crystal	symmetry	system	method	calculated energy of the lowest unoccupied state relative to the highest occupied state [eV]
Hg6SeTe5	P2, #3	indium atom occupying a mercury lattice site (InHg) (site 3 of 4), 1 of 12 replaced	GGA-PBEsol	0.000